Calculated properties

* orthorhombic ordered Zn0.25Cd0.75Te (Amm2, orthorhombic): bond-order (force field) ΔE_mix vs. P42/mnm ZnTe and P42/mnm CdTe 16.03 meV per atom